Calculated properties

crystal & system & theory & remark & transition level above valence band of monoclinic HfO2 (+1/0) [eV] & transition level above valence band of monoclinic HfO2 (-1/-2) [eV] \\
\hline
an O vacancy with added 2 F near the interface of monoclinic HfO2(001) on amorphous SiO2 & 0.6 Å into the amorphous SiO2 from interface 1 & r2SCAN & one site in one model; a metastable level in HSE06; the same calculation in HSE06 missed its lab check & 0.25 & 4.26 \\